Computed values

YTiGe3 (P63/mmc) | DFT (r2SCAN) | atomic volume 19 A^3/atom
AgTe2 (Pnnm) | r2SCAN+rVV10 | ⟨ε2^inter⟩ (800–2500 nm) 11